Simulation summary

PBE+D3(BJ) run on VHfTaSe6 in P3m1, +3% biaxial strain in the (0001) plane finished: net magnetic moment = 0.13 μB/atom
LDA run on SnGeSe2 in Cmc21 finished: formation energy = -0.27 eV/atom